Relaxed structures from a DFT study of an O vacancy holding one H in amorphous Sn-Zn oxide (Sn:Zn = 1:1)

They can include metastable forms and reference structures, such as a clean host or a free molecule. Learned potentials proposed many of the starting structures, and made any amorphous part.

A periodic cell (HO92Sn31Zn31, charge +1), relaxed in r2SCAN:
155
Lattice="12.5243 0 0 0 12.5243 0 0 0 12.5243" pbc="T T T"
Zn 4.861 5.631 0.019
Sn 11.828 5.939 0.001
O 1.016 6.95 0.064
O 8.685 8.024 0.085
Sn 4.194 8.795 0.139
Zn 1.128 10.256 0.087
O 3.954 1.493 0.221
Sn 6.063 1.884 0.169
O 7.834 3.097 0.243
O 6.174 8.911 0.33
Zn 8.248 11.46 0.339
O 9.777 0.279 0.496
O 1.506 2.239 0.901
O 10.949 7.449 1.025
Sn 3.241 3.316 1.128
O 3.961 7.032 1.146
O 5.243 3.763 1.264
Zn 2.628 0.616 1.461
O 12.308 4.842 1.571
Zn 1.984 6.313 1.552
Sn 12.336 2.919 1.809
Zn 11.706 9.054 1.808
Zn 8.541 3.783 1.97
Sn 9.129 7.348 2.027
O 0.785 10.049 1.953
O 6.322 1.527 2.132
O 10.256 2.642 2.063
O 7.845 10.845 2.142
Zn 6.399 9.491 2.173
O 4.297 9.588 2.173
Sn 10.242 0.674 2.396
O 12.272 0.874 2.402
O 2.448 4.624 2.383
O 9.306 5.462 2.446
O 7.268 7.779 2.751
O 10.879 11.327 2.761
O 10.041 8.918 2.857
O 3.584 2.3 3.025
Zn 4.022 7.635 3.041
O 2.381 12.004 2.952
Zn 6.849 12.488 3.02
O 2.083 7.435 3.123
Sn 0.392 11.537 3.217
Sn 5.66 3.127 3.301
O 8.722 0.299 3.628
O 7.528 3.815 3.637
Sn 9.206 10.511 3.685
O 0.401 3.183 3.808
Sn 3.77 10.812 3.805
O 5.713 11.186 3.862
Sn 2.551 3.72 4.234
O 4.494 4.422 4.378
Zn 8.823 5.094 4.41
O 0.103 9.872 4.487
O 5.111 7.459 4.591
Zn 12.385 5.008 4.659
O 12.052 7 4.672
O 9.095 7.063 4.699
Sn 1.206 8.16 4.681
Sn 7.124 7.735 4.783
O 7.835 9.613 4.845
O 5.875 1.948 4.938
O 2.957 9.359 4.867
O 0.252 12.421 5.105
Zn 12.291 1.826 5.187
O 1.717 5.192 5.249
Zn 4.203 1.26 5.414
O 9.979 11.347 5.374
O 3.631 11.994 5.495
Zn 9.072 0.586 5.607
O 10.598 4.923 5.654
Zn 6.532 10.83 5.652
Zn 5.025 5.57 5.807
O 10.398 1.89 5.878
O 2.668 2.37 5.855
O 6.982 6.034 5.863
Sn 10.579 7.077 6.072
Sn 11.724 10.775 6.09
Zn 4.009 8.308 6.187
O 7.33 12.52 6.234
Zn 1.96 12.049 6.319
Zn 6.894 2.706 6.353
O 1.685 7.752 6.572
O 10.796 9.049 6.635
O 5.726 9.267 6.551
O 0.143 3.03 6.692
Zn 2.04 5.843 7.038
O 0.962 10.504 7.104
Sn 10.697 3.474 7.155
O 8.553 3.644 7.24
O 5.84 4.239 7.243
O 3.948 6.551 7.186
O 9.063 6.731 7.565
Sn 1.844 2.471 7.776
Sn 7.437 5.535 7.801
O 11.757 6.883 7.779
Zn 0.47 8.394 7.904
O 7.893 10.393 7.89
O 1.363 0.49 7.951
O 11.196 11.4 8.043
Zn 9.706 9.903 8.092
O 6.564 1.79 8.186
Sn 7.203 12.335 8.21
O 1.781 4.396 8.337
Sn 6.268 9.281 8.479
O 3.732 2.11 8.602
O 6.293 7.111 8.628
O 11.268 2.316 8.859
Zn 8.321 2.507 8.924
O 10.554 4.748 8.917
O 4.212 8.915 8.942
Zn 10.699 0.51 8.984
O 8.81 0.579 9.032
Sn 5.342 3.284 8.974
Sn 0.581 11.327 8.966
O 5.706 11.331 9.082
Sn 4.275 6.83 9.207
Sn 10.306 6.755 9.211
O 7.136 4.322 9.522
O 9.933 8.724 9.553
O 0.63 9.361 9.556
O 4.231 4.835 9.666
O 2.3 6.658 9.804
Sn 3.229 10.377 9.978
Sn 2.162 4.651 10.32
O 8.531 6.452 10.327
O 6.968 9.299 10.346
O 1.807 2.511 10.369
O 12.151 12.431 10.431
Sn 11.192 3.568 10.466
O 9.193 2.933 10.588
Zn 3.581 1.828 10.698
O 5.454 2.418 10.833
O 11.434 7.213 10.898
Zn 1.098 7.839 10.855
O 0.226 4.751 10.972
O 4.913 7.315 11.14
Zn 6.224 11.071 11.071
Sn 8.207 4.656 11.293
Zn 0.718 1.349 11.537
Sn 7.021 7.646 11.459
Sn 10.227 8.838 11.543
O 9.291 10.634 11.494
O 2.432 9.171 11.636
O 4.416 10.647 11.609
Zn 10.91 11.686 11.753
O 10.199 4.819 11.919
H 2.687 12.001 11.971
O 6.821 0.07 12.137
O 11.593 2.318 12.079
O 3.164 4.59 12.101
Zn 9.534 2.041 12.312
O 6.835 5.772 12.275
O 11.736 9.948 12.309
O 1.801 12.158 12.341

A periodic cell (HO92Sn31Zn31, charge +1), relaxed in HSE06:
155
Lattice="12.5243 0 0 0 12.5243 0 0 0 12.5243" pbc="T T T"
Zn 4.861 5.63 0.029
O 1.006 6.914 0.072
O 8.688 8.004 0.063
Sn 4.205 8.783 0.144
Zn 1.124 10.256 0.102
O 3.955 1.508 0.235
Sn 6.061 1.898 0.178
O 7.83 3.102 0.234
O 6.175 8.884 0.332
Zn 8.247 11.472 0.329
O 9.783 0.281 0.48
O 1.494 2.241 0.929
O 10.947 7.436 1.006
Sn 3.237 3.311 1.136
O 3.959 7.04 1.154
O 5.231 3.767 1.276
Zn 2.612 0.607 1.445
O 12.282 4.813 1.556
Zn 1.992 6.317 1.565
Zn 11.682 9.06 1.793
Sn 12.352 2.914 1.864
O 10.277 2.617 2.046
Zn 8.548 3.78 1.961
Sn 9.134 7.336 1.986
O 0.761 10.052 1.961
O 6.32 1.55 2.134
O 7.847 10.844 2.144
Zn 6.412 9.48 2.163
O 4.31 9.593 2.171
Sn 10.25 0.653 2.371
O 12.266 0.863 2.428
O 2.432 4.607 2.385
O 9.316 5.465 2.43
O 7.293 7.756 2.73
O 10.016 8.904 2.839
O 10.876 11.312 2.753
O 2.37 11.979 2.931
O 3.594 2.319 3.041
Zn 6.854 12.5 3.009
Zn 4.015 7.663 3.057
O 2.082 7.415 3.154
Sn 0.384 11.528 3.227
Sn 5.665 3.145 3.301
O 8.739 0.301 3.602
O 7.526 3.839 3.621
Sn 9.199 10.495 3.672
O 0.413 3.18 3.829
Sn 3.77 10.818 3.794
O 5.695 11.222 3.861
Sn 2.572 3.729 4.236
O 4.504 4.442 4.371
Zn 8.874 5.081 4.388
O 0.108 9.867 4.497
O 5.148 7.497 4.593
Zn 12.406 5.011 4.7
O 9.11 7.042 4.715
O 12.067 7.006 4.712
Sn 7.157 7.704 4.744
Sn 1.21 8.167 4.689
O 2.964 9.357 4.834
O 7.809 9.593 4.816
O 5.874 1.981 4.938
O 0.234 12.402 5.105
Zn 12.286 1.82 5.208
O 1.736 5.171 5.267
O 9.98 11.329 5.341
Zn 4.201 1.261 5.374
O 3.602 12.006 5.459
Zn 9.083 0.575 5.58
Zn 6.52 10.827 5.644
O 10.619 4.921 5.673
Zn 5.039 5.588 5.813
O 10.389 1.903 5.878
O 2.679 2.384 5.852
O 6.98 6.07 5.891
Sn 10.584 7.076 6.088
Sn 11.71 10.757 6.085
Zn 4.019 8.331 6.193
O 7.341 12.517 6.236
Zn 1.95 12.042 6.316
Zn 6.878 2.726 6.373
O 1.706 7.758 6.563
O 10.757 9.052 6.609
O 5.654 9.36 6.61
O 0.141 3.005 6.725
Zn 2.074 5.842 7.046
O 0.944 10.503 7.101
Sn 10.693 3.47 7.159
O 3.961 6.565 7.201
O 8.562 3.66 7.253
O 5.849 4.26 7.261
O 9.076 6.715 7.576
Sn 1.87 2.473 7.76
Sn 7.436 5.553 7.814
O 11.751 6.922 7.787
Zn 0.507 8.393 7.912
O 7.876 10.392 7.904
O 1.387 0.492 7.958
O 11.198 11.395 8.022
Zn 9.684 9.881 8.087
O 6.565 1.799 8.193
Sn 7.207 12.339 8.2
O 1.8 4.381 8.343
Sn 6.239 9.312 8.501
O 3.743 2.139 8.605
O 6.29 7.13 8.634
O 11.207 2.322 8.851
Zn 8.326 2.505 8.921
O 10.591 4.763 8.905
Sn 0.576 11.335 8.948
Zn 10.687 0.501 8.969
O 8.796 0.569 9.04
Sn 5.354 3.297 8.984
O 4.198 8.908 8.988
O 5.722 11.364 9.093
Sn 4.285 6.825 9.218
Sn 10.311 6.753 9.214
O 7.13 4.345 9.522
O 9.954 8.718 9.558
O 0.692 9.376 9.554
O 4.236 4.836 9.67
O 2.313 6.639 9.81
Sn 3.169 10.327 10.01
Sn 2.165 4.638 10.323
O 8.536 6.453 10.319
O 1.824 2.513 10.384
Sn 11.183 3.577 10.449
O 6.943 9.3 10.354
O 12.14 12.409 10.403
O 9.181 2.962 10.582
Zn 3.596 1.84 10.696
O 5.465 2.426 10.843
O 11.43 7.202 10.899
Zn 1.108 7.807 10.871
O 0.226 4.741 10.959
O 4.916 7.306 11.148
Zn 6.174 11.106 11.064
Sn 8.207 4.664 11.28
Sn 7.017 7.645 11.447
Zn 0.704 1.36 11.517
Sn 10.229 8.819 11.54
O 9.296 10.604 11.515
O 4.389 10.618 11.612
O 2.427 9.145 11.675
Zn 10.908 11.661 11.739
O 10.197 4.824 11.903
H 2.654 12.007 11.94
O 11.579 2.312 12.017
O 3.166 4.567 12.101
O 6.793 0.073 12.167
Zn 9.554 2.064 12.309
O 6.843 5.775 12.254
O 11.735 9.922 12.296
O 1.783 12.163 12.331
Sn 11.826 5.917 12.519

A periodic cell (HO92Sn31Zn31, charge +1), relaxed in r2SCAN:
155
Lattice="12.5243 0 0 0 12.5243 0 0 0 12.5243" pbc="T T T"
Sn 11.811 5.917 0.009
Zn 4.868 5.57 0.064
O 1.016 6.901 0.065
O 8.711 7.997 0.059
Zn 1.117 10.401 0.083
Sn 6.085 1.883 0.189
O 7.844 3.09 0.239
Sn 4.205 8.75 0.158
O 3.992 1.469 0.273
O 6.188 8.84 0.373
Zn 8.268 11.454 0.361
O 9.794 0.273 0.525
O 1.519 2.185 0.959
Zn 2.58 0.328 1.088
O 10.98 7.434 1.056
Sn 3.246 3.224 1.196
O 3.963 6.992 1.171
O 5.241 3.769 1.282
Zn 1.997 6.296 1.547
O 12.317 4.826 1.576
Sn 12.376 2.911 1.843
Zn 11.702 9.074 1.781
Zn 8.571 3.796 1.94
O 10.273 2.643 2.041
Sn 9.155 7.344 2.007
O 0.78 10.066 1.951
O 6.369 1.572 2.155
Zn 6.407 9.486 2.186
O 4.296 9.557 2.163
O 7.851 10.84 2.154
Sn 10.232 0.685 2.43
O 2.451 4.608 2.38
O 9.37 5.457 2.416
O 12.251 0.912 2.53
O 7.29 7.75 2.733
O 10.884 11.339 2.792
O 2.398 12.033 2.833
O 10.037 8.925 2.857
Zn 6.843 12.506 3.019
O 2.107 7.398 3.145
Zn 4.047 7.601 3.054
O 3.678 2.365 3.157
Sn 0.411 11.56 3.216
Sn 5.706 3.207 3.315
O 7.578 3.865 3.621
O 8.714 0.289 3.651
Sn 9.198 10.506 3.701
Sn 3.761 10.825 3.723
O 0.421 3.229 3.831
O 5.711 11.177 3.82
Sn 2.611 3.835 4.249
O 4.545 4.57 4.362
Zn 8.934 5.057 4.37
O 0.102 9.893 4.499
Zn 12.4 5.029 4.627
O 5.128 7.575 4.614
O 9.111 7.026 4.692
O 12.051 7.005 4.666
Sn 7.154 7.702 4.749
Sn 1.199 8.177 4.656
O 2.905 9.434 4.848
O 5.897 2.019 4.939
O 7.814 9.594 4.867
Zn 12.292 1.835 5.134
O 0.29 12.418 5.141
Zn 4.165 1.313 5.168
O 1.714 5.241 5.293
O 9.961 11.325 5.403
O 3.627 12.053 5.385
Zn 9.054 0.584 5.625
O 10.619 4.899 5.646
Zn 6.483 10.83 5.639
O 10.403 1.885 5.845
O 2.735 2.485 5.828
Zn 5.011 5.63 5.876
O 6.944 6.102 5.929
Sn 10.581 7.05 6.075
Sn 11.719 10.771 6.1
Zn 3.976 8.391 6.189
Zn 1.995 11.921 6.238
O 7.306 12.517 6.22
Zn 6.868 2.744 6.383
O 1.666 7.826 6.563
O 5.568 9.438 6.645
O 0.149 2.978 6.696
O 10.838 9.018 6.661
Zn 2.028 5.938 7.067
Sn 10.681 3.45 7.153
O 8.543 3.647 7.244
O 3.924 6.631 7.216
O 0.969 10.558 7.163
O 5.819 4.276 7.28
O 9.069 6.723 7.566
Sn 1.904 2.651 7.675
Sn 7.417 5.57 7.848
O 11.754 6.803 7.767
Zn 0.407 8.331 7.897
O 7.839 10.394 7.908
O 1.652 0.532 7.993
O 11.18 11.366 8.029
Zn 9.643 9.873 8.054
O 6.531 1.805 8.193
Sn 7.161 12.346 8.195
H 2.517 0.474 8.446
O 1.746 4.497 8.359
Sn 6.184 9.332 8.534
O 3.697 2.147 8.592
O 6.26 7.148 8.662
O 11.246 2.286 8.829
Zn 8.305 2.51 8.921
O 10.546 4.72 8.916
Zn 10.654 0.478 8.977
O 8.78 0.583 8.987
Sn 5.324 3.291 9.005
O 4.158 8.964 9.075
Sn 0.499 11.16 9.067
O 5.687 11.387 9.15
Sn 10.304 6.726 9.216
Sn 4.245 6.865 9.25
O 7.121 4.311 9.539
O 9.933 8.708 9.52
O 0.493 9.229 9.578
O 4.207 4.847 9.675
O 2.291 6.661 9.861
Sn 3.192 10.458 10.169
O 8.512 6.425 10.293
O 1.797 2.531 10.394
Sn 2.155 4.65 10.374
O 6.966 9.3 10.373
O 12.047 12.389 10.351
Sn 11.199 3.533 10.452
O 9.193 2.91 10.583
Zn 3.539 1.863 10.813
O 5.426 2.404 10.853
O 11.388 7.19 10.917
Zn 1.102 7.84 10.909
O 0.203 4.751 10.969
Zn 6.26 11.081 11.101
O 4.908 7.282 11.181
Sn 8.214 4.638 11.292
Zn 0.706 1.268 11.527
Sn 7.017 7.627 11.464
Sn 10.217 8.849 11.505
O 9.283 10.644 11.485
O 2.415 9.182 11.697
O 4.487 10.595 11.682
Zn 10.913 11.686 11.797
O 10.193 4.788 11.925
O 11.6 2.276 12.035
O 3.178 4.506 12.14
O 1.677 12.167 12.08
O 6.849 0.077 12.166
Zn 9.561 2.037 12.32
O 6.849 5.752 12.282
O 11.725 9.931 12.305

A periodic cell (HO92Sn31Zn31, charge +1), relaxed in HSE06:
155
Lattice="12.5243 0 0 0 12.5243 0 0 0 12.5243" pbc="T T T"
Zn 4.866 5.579 0.07
O 0.999 6.874 0.063
O 8.709 7.992 0.052
Zn 1.115 10.402 0.092
Sn 6.084 1.894 0.197
O 7.839 3.093 0.236
Sn 4.213 8.748 0.156
O 3.992 1.492 0.286
O 6.185 8.83 0.371
Zn 8.268 11.471 0.352
O 9.802 0.275 0.514
O 1.511 2.203 0.989
O 10.973 7.411 1.043
Zn 2.564 0.351 1.097
Sn 3.244 3.236 1.199
O 3.954 7.01 1.171
O 5.233 3.773 1.295
O 12.297 4.799 1.552
Zn 1.994 6.306 1.554
Zn 11.693 9.062 1.759
Sn 12.396 2.914 1.908
Zn 8.582 3.793 1.939
O 10.3 2.623 2.026
Sn 9.157 7.339 1.981
O 0.76 10.067 1.956
O 6.359 1.58 2.153
Zn 6.418 9.482 2.178
O 4.302 9.568 2.158
O 7.857 10.843 2.155
Sn 10.248 0.67 2.407
O 2.437 4.602 2.384
O 9.358 5.469 2.419
O 12.252 0.904 2.554
O 7.314 7.747 2.729
O 10.027 8.915 2.838
O 10.887 11.331 2.784
O 2.387 12.006 2.83
Zn 6.854 12.513 3.016
Zn 4.029 7.638 3.063
O 3.678 2.383 3.155
O 2.094 7.389 3.168
Sn 0.407 11.549 3.222
Sn 5.708 3.211 3.312
O 8.74 0.291 3.628
O 7.572 3.872 3.608
Sn 9.203 10.495 3.68
Sn 3.759 10.827 3.722
O 5.696 11.201 3.822
O 0.429 3.231 3.86
Sn 2.632 3.846 4.247
O 4.555 4.57 4.357
Zn 8.937 5.064 4.365
O 0.122 9.892 4.513
O 5.156 7.586 4.607
Zn 12.418 5.026 4.691
O 9.119 7.027 4.719
O 12.061 7.006 4.709
Sn 7.172 7.696 4.733
Sn 1.2 8.177 4.671
O 2.927 9.412 4.821
O 7.809 9.588 4.838
O 5.892 2.032 4.933
Zn 4.159 1.313 5.14
O 0.274 12.404 5.138
Zn 12.289 1.83 5.165
O 1.739 5.225 5.312
O 9.973 11.295 5.375
O 3.601 12.057 5.362
Zn 9.075 0.561 5.604
Zn 6.488 10.826 5.63
O 10.624 4.897 5.666
O 2.738 2.495 5.813
O 10.4 1.889 5.856
Zn 5.025 5.645 5.868
O 6.951 6.121 5.934
Sn 10.579 7.042 6.093
Sn 11.721 10.761 6.097
Zn 4 8.402 6.19
Zn 1.984 11.959 6.248
O 7.322 12.512 6.226
Zn 6.846 2.746 6.396
O 1.66 7.835 6.566
O 0.147 2.975 6.723
O 10.859 9.009 6.668
O 5.558 9.473 6.673
Zn 2.052 5.949 7.078
Sn 10.669 3.449 7.155
O 8.543 3.652 7.248
O 3.934 6.644 7.224
O 0.965 10.583 7.169
O 5.823 4.288 7.289
O 9.062 6.709 7.579
Sn 1.928 2.67 7.651
Sn 7.41 5.574 7.845
O 11.727 6.797 7.779
Zn 0.377 8.321 7.887
O 7.837 10.389 7.917
O 1.675 0.572 7.984
O 11.177 11.354 8.012
Zn 9.642 9.862 8.058
O 6.529 1.805 8.202
Sn 7.169 12.344 8.189
H 2.531 0.51 8.444
O 1.767 4.492 8.364
Sn 6.181 9.341 8.544
O 3.704 2.182 8.586
O 6.258 7.154 8.657
O 11.192 2.295 8.817
Zn 8.306 2.503 8.917
O 10.545 4.724 8.911
Zn 10.655 0.471 8.958
O 8.774 0.57 8.991
Sn 5.332 3.302 9.011
O 4.162 8.957 9.089
Sn 0.486 11.133 9.062
O 5.704 11.397 9.141
Sn 10.288 6.717 9.224
Sn 4.258 6.859 9.256
O 7.116 4.334 9.533
O 9.939 8.697 9.525
O 0.507 9.216 9.569
O 4.214 4.849 9.68
O 2.311 6.645 9.869
Sn 3.163 10.412 10.17
O 8.509 6.43 10.305
O 12.046 12.355 10.324
O 1.822 2.543 10.419
Sn 11.182 3.539 10.434
Sn 2.156 4.644 10.377
O 6.949 9.294 10.377
O 9.171 2.934 10.578
Zn 3.558 1.883 10.825
O 5.441 2.417 10.862
O 0.197 4.742 10.949
O 11.366 7.174 10.918
Zn 1.112 7.818 10.913
Zn 6.224 11.103 11.089
O 4.915 7.286 11.181
Sn 8.208 4.642 11.283
Zn 0.704 1.277 11.514
Sn 7.014 7.628 11.463
Sn 10.214 8.832 11.501
O 9.288 10.62 11.502
O 2.416 9.167 11.715
O 4.464 10.576 11.665
Zn 10.914 11.663 11.786
O 10.185 4.784 11.913
O 11.58 2.254 11.953
O 3.177 4.504 12.142
O 1.646 12.178 12.105
O 6.823 0.079 12.185
Zn 9.577 2.054 12.313
O 6.851 5.755 12.267
O 11.723 9.903 12.289
Sn 11.805 5.896 12.52

A periodic cell (HO92Sn31Zn31, charge +1), relaxed in r2SCAN:
155
Lattice="12.5243 0 0 0 12.5243 0 0 0 12.5243" pbc="T T T"
Sn 11.832 5.918 0.026
Zn 4.869 5.552 0.079
O 1.032 6.89 0.091
O 8.683 7.987 0.061
Zn 1.088 10.405 0.07
O 3.986 1.464 0.249
Sn 6.084 1.876 0.189
O 7.848 3.089 0.236
Sn 4.187 8.749 0.176
O 6.19 8.927 0.322
Zn 8.284 11.459 0.392
O 9.791 0.276 0.482
O 1.52 2.184 0.94
O 10.958 7.456 1.017
Zn 2.571 0.32 1.068
Sn 3.245 3.209 1.205
O 3.991 6.987 1.185
O 5.238 3.762 1.291
O 12.313 4.824 1.601
Zn 2.007 6.254 1.57
Zn 11.686 9.09 1.795
Sn 12.387 2.902 1.852
O 0.784 10.056 1.94
O 10.281 2.632 2.026
Zn 8.561 3.759 1.958
Sn 9.143 7.324 2.002
O 6.364 1.571 2.154
Zn 6.399 9.479 2.18
O 4.312 9.557 2.175
O 7.844 10.827 2.177
Sn 10.247 0.664 2.386
O 2.457 4.572 2.414
O 9.362 5.436 2.397
O 12.259 0.882 2.467
O 7.27 7.737 2.709
O 10.871 11.31 2.753
O 2.395 12.029 2.817
O 10.024 8.897 2.864
Zn 6.843 12.507 3.021
O 2.101 7.39 3.135
Zn 4.033 7.614 3.075
O 3.68 2.33 3.166
Sn 0.409 11.55 3.203
Sn 5.694 3.176 3.333
O 8.713 0.335 3.599
O 7.574 3.846 3.645
Sn 9.197 10.486 3.705
Sn 3.744 10.84 3.737
O 0.427 3.19 3.846
O 5.691 11.207 3.834
Sn 2.603 3.756 4.294
O 4.54 4.511 4.406
Zn 8.96 5.035 4.363
O 0.077 9.861 4.467
Zn 12.417 5.019 4.638
O 5.129 7.547 4.63
O 9.104 6.998 4.669
O 12.061 7.006 4.671
Sn 7.155 7.671 4.727
Sn 1.208 8.17 4.654
O 2.92 9.401 4.815
O 7.796 9.572 4.868
O 5.907 1.981 4.957
O 0.262 12.4 5.105
Zn 12.323 1.817 5.202
Zn 4.177 1.286 5.261
O 1.731 5.224 5.272
O 9.964 11.382 5.347
O 3.587 12.03 5.414
Zn 9.078 0.637 5.541
O 10.636 4.926 5.648
Zn 6.465 10.819 5.618
O 10.411 1.916 5.862
O 2.721 2.417 5.914
Zn 5.022 5.605 5.885
O 6.948 6.101 5.95
Sn 10.581 7.088 6.062
Sn 11.694 10.748 6.067
Zn 3.938 8.354 6.196
O 7.363 12.482 6.179
Zn 1.956 12.011 6.311
Zn 6.887 2.769 6.365
O 1.751 7.764 6.54
O 10.632 9.069 6.536
O 0.175 3.007 6.719
O 5.529 9.458 6.652
Zn 2.067 5.834 7.063
O 0.931 10.461 7.099
Sn 10.729 3.483 7.152
O 3.952 6.588 7.242
O 8.573 3.679 7.253
O 5.838 4.257 7.292
O 9.089 6.732 7.567
Sn 1.872 2.447 7.828
Sn 7.461 5.539 7.843
O 11.782 6.974 7.762
O 1.372 0.454 7.943
Zn 0.598 8.391 7.924
O 7.785 10.403 7.991
O 11.153 11.365 7.989
Zn 9.638 9.882 8.063
Sn 7.302 12.383 8.142
O 6.597 1.804 8.167
O 1.832 4.386 8.357
Sn 6.187 9.201 8.49
O 3.771 2.027 8.666
O 6.285 7.115 8.675
O 11.243 2.328 8.834
Zn 10.712 0.509 8.921
Zn 8.343 2.539 8.929
O 10.62 4.777 8.903
Sn 5.343 3.27 9.014
Sn 0.548 11.315 8.951
H 4.963 12.31 9.04
O 8.836 0.6 9.062
O 4.178 8.942 9.069
Sn 10.342 6.772 9.204
O 5.678 11.659 9.151
Sn 4.238 6.834 9.266
O 7.137 4.314 9.547
O 9.934 8.736 9.544
O 0.686 9.354 9.581
O 4.236 4.828 9.706
O 2.278 6.641 9.848
Sn 3.077 10.39 10.173
O 1.778 2.491 10.328
O 8.529 6.45 10.295
O 6.896 9.331 10.34
O 12.028 12.398 10.334
Sn 2.168 4.619 10.364
Sn 11.216 3.566 10.453
O 9.213 2.956 10.585
Zn 3.539 1.793 10.776
O 5.46 2.376 10.851
O 11.444 7.217 10.906
Zn 1.077 7.82 10.913
O 0.23 4.755 10.983
O 4.91 7.282 11.186
Sn 8.225 4.661 11.304
Zn 6.239 10.973 11.274
Zn 0.679 1.244 11.499
Sn 7.006 7.637 11.454
Sn 10.219 8.83 11.541
O 9.245 10.607 11.509
O 2.389 9.137 11.733
O 4.42 10.578 11.666
Zn 10.879 11.671 11.723
O 10.211 4.825 11.919
O 11.609 2.299 12.027
O 3.169 4.493 12.144
O 1.668 12.159 12.061
O 6.819 0.036 12.213
Zn 9.584 2.059 12.315
O 6.846 5.764 12.282
O 11.706 9.943 12.31

A periodic cell (HO92Sn31Zn31, charge +1), relaxed in HSE06:
155
Lattice="12.5243 0 0 0 12.5243 0 0 0 12.5243" pbc="T T T"
Sn 11.827 5.899 0.011
Zn 4.865 5.559 0.086
O 1.018 6.866 0.088
O 8.688 7.986 0.058
Zn 1.09 10.406 0.067
Sn 6.079 1.886 0.194
O 7.842 3.092 0.235
Sn 4.197 8.746 0.174
O 3.981 1.489 0.261
O 6.187 8.894 0.33
Zn 8.283 11.479 0.383
O 9.801 0.28 0.475
O 1.508 2.204 0.974
O 10.957 7.429 1.012
Zn 2.549 0.346 1.078
Sn 3.239 3.222 1.209
O 3.978 7.002 1.183
O 5.224 3.768 1.306
O 12.3 4.8 1.577
Zn 2 6.266 1.581
Zn 11.683 9.078 1.77
Sn 12.407 2.908 1.919
O 0.765 10.066 1.938
O 10.31 2.619 2.008
Zn 8.568 3.759 1.956
Sn 9.151 7.319 1.98
O 6.345 1.578 2.151
Zn 6.412 9.474 2.173
O 4.32 9.565 2.169
O 7.851 10.833 2.178
Sn 10.261 0.656 2.368
O 2.445 4.568 2.422
O 9.35 5.447 2.404
O 12.258 0.881 2.502
O 7.298 7.733 2.709
O 10.872 11.307 2.744
O 10.019 8.888 2.846
O 2.386 12.005 2.816
Zn 6.851 12.518 3.021
Zn 4.021 7.643 3.081
O 3.673 2.345 3.17
O 2.091 7.385 3.16
Sn 0.403 11.541 3.208
Sn 5.692 3.18 3.329
O 8.734 0.348 3.575
O 7.563 3.853 3.631
Sn 9.202 10.472 3.683
Sn 3.745 10.841 3.731
O 5.679 11.226 3.835
O 0.436 3.197 3.878
Sn 2.617 3.765 4.298
O 4.545 4.508 4.405
Zn 8.959 5.043 4.361
O 0.093 9.858 4.475
O 5.156 7.557 4.624
Zn 12.432 5.027 4.693
O 9.113 6.999 4.697
O 12.073 7.014 4.719
Sn 7.173 7.664 4.713
Sn 1.212 8.174 4.671
O 2.939 9.389 4.793
O 7.793 9.565 4.84
O 5.896 1.989 4.947
O 0.249 12.383 5.105
Zn 4.16 1.287 5.226
Zn 12.325 1.81 5.231
O 1.75 5.21 5.29
O 9.971 11.357 5.314
O 3.569 12.03 5.392
Zn 9.097 0.618 5.519
Zn 6.469 10.813 5.611
O 10.645 4.928 5.672
O 10.406 1.926 5.86
O 2.717 2.423 5.909
Zn 5.037 5.618 5.878
O 6.958 6.112 5.95
Sn 10.58 7.088 6.082
Sn 11.689 10.736 6.06
Zn 3.957 8.365 6.2
O 7.377 12.476 6.188
Zn 1.949 12.008 6.311
Zn 6.857 2.766 6.377
O 1.76 7.772 6.543
O 10.631 9.068 6.536
O 5.527 9.481 6.681
O 0.17 2.984 6.76
Zn 2.094 5.836 7.073
O 0.919 10.464 7.095
Sn 10.72 3.48 7.151
O 8.572 3.687 7.254
O 5.841 4.264 7.299
O 3.965 6.594 7.252
O 9.085 6.718 7.58
Sn 1.895 2.448 7.824
Sn 7.463 5.53 7.832
O 11.76 6.989 7.776
Zn 0.593 8.389 7.924
O 1.399 0.453 7.958
O 7.772 10.404 8.012
O 11.159 11.366 7.966
Zn 9.634 9.88 8.066
Sn 7.294 12.382 8.139
O 6.596 1.807 8.175
O 1.851 4.375 8.361
Sn 6.198 9.174 8.495
O 3.784 2.052 8.667
O 6.289 7.108 8.662
O 11.165 2.334 8.823
Zn 10.702 0.498 8.916
Zn 8.351 2.531 8.923
O 10.627 4.786 8.895
Sn 0.549 11.311 8.934
Sn 5.354 3.282 9.022
O 8.821 0.583 9.058
O 4.194 8.925 9.078
H 4.979 12.36 9.069
Sn 10.329 6.768 9.212
O 5.681 11.7 9.169
Sn 4.249 6.823 9.272
O 7.132 4.337 9.541
O 9.933 8.729 9.546
O 0.706 9.366 9.573
O 4.238 4.827 9.706
O 2.294 6.627 9.85
Sn 3.081 10.355 10.164
O 1.79 2.498 10.328
O 8.529 6.458 10.312
O 6.882 9.319 10.345
O 12.025 12.367 10.307
Sn 11.196 3.575 10.433
Sn 2.163 4.614 10.362
O 9.188 2.981 10.581
Zn 3.549 1.817 10.783
O 5.468 2.388 10.86
O 11.424 7.21 10.906
Zn 1.09 7.808 10.919
O 0.222 4.748 10.961
O 4.921 7.276 11.183
Zn 6.213 11.007 11.234
Sn 8.219 4.666 11.295
Zn 0.668 1.247 11.472
Sn 7.007 7.635 11.461
Sn 10.213 8.82 11.532
O 9.251 10.591 11.523
O 2.4 9.13 11.741
O 4.418 10.552 11.654
Zn 10.884 11.651 11.719
O 11.587 2.279 11.94
O 10.205 4.823 11.907
O 3.165 4.481 12.138
O 1.638 12.176 12.084
O 6.801 0.044 12.223
Zn 9.598 2.076 12.309
O 6.851 5.764 12.273
O 11.704 9.915 12.296
